## Al4Se3S in P3m1, +2.4% biaxial strain in the (0001) plane
PBE+D3(BJ) results
computed VBM–CBM gap: 0.99 eV

## orthorhombic Cu$_3$Se$_2$ in Cmm2
revPBE results
computed VBM–CBM gap: 0.00 eV